DFT results

Formula; Space group; Method; Result
Cs2NaPuCl6; I4/m, no. 87; r2SCAN+U; "magnitude of e²qQ/h at the Na site 0.013 MHz; highest nuclear quadrupole resonance frequency of sodium 0.007 MHz"
Ba2Pd4CuSn3; P-4m2, no. 115; r2SCAN meta-GGA; "magnitude of e²qQ/h at the Cu site 11.2 MHz; highest nuclear quadrupole resonance frequency of copper 5.59 MHz"
OsOBr2; Immm, no. 71; r2SCAN+rVV10; "magnitude of e²qQ/h at the Br site 333 MHz; highest nuclear quadrupole resonance frequency of bromine 170 MHz"
LaY5In3; P63/mcm, no. 193; r2SCAN meta-GGA; "magnitude of e²qQ/h at the In site 51.1 MHz; highest nuclear quadrupole resonance frequency of indium 8.02 MHz"
BaCa2BiAs; P4mm, no. 99; r2SCAN+rVV10; "magnitude of e²qQ/h at the Ca site 4.85 MHz; highest nuclear quadrupole resonance frequency of calcium 1.03 MHz; principal component of the electric field gradient at the bismuth site 3.00 ×10²¹ V/m²; asymmetry parameter η of the Bi EFG tensor 0.00; magnitude of e²qQ/h at the Bi site 30.6 MHz; highest nuclear quadrupole resonance frequency of bismuth 5.10 MHz"
BaCaSnSb2; Cmc21, no. 36; r2SCAN+rVV10; "magnitude of e²qQ/h at the Ca site 1.45 MHz; highest nuclear quadrupole resonance frequency of calcium 0.297 MHz; principal component of the electric field gradient at the tin site -7.40 ×10²¹ V/m²; asymmetry parameter η of the Sn EFG tensor 0.20"
Cs2U2ZrSe6; C2/m; r2SCAN+rVV10; "magnitude of e²qQ/h at the Zr site 3.61 MHz; highest nuclear quadrupole resonance frequency of zirconium 1.02 MHz"
Ca2Ni3Ge2; C2/m; r2SCAN meta-GGA; "magnitude of e²qQ/h at the Ge site 16.8 MHz; highest nuclear quadrupole resonance frequency of germanium 2.71 MHz"